First-principles data

1. HF₂⁻ attack on cluster-modeled low-k organosilicate (Si(CH₃)(OH)₂-CH₃) in water with Si-C bond rupture, 3 further explicit waters, etchant at 1 mol/L, associative path: ωB97M-V/C-PCM//B3LYP-D4 (remark: this method missed its lab check) G(reactant complex) − G(separated reactants) at 25 °C 15.5 kJ mol⁻¹, ΔG‡(TS1) vs. separated reactants (Si–F formation, 25 °C) 68.4 kJ mol⁻¹, free energy of the adduct intermediate relative to the isolated reactants at 25 °C 60.7 kJ mol⁻¹, Gibbs energy at 25 °C of the second transition state, where the Si–C bond is cleaved and hydrogen is transferred, referenced to infinitely separated reactants 155.3 kJ mol⁻¹, Gibbs free energy change from the separated reactants to the product complex at 25 °C -90.7 kJ mol⁻¹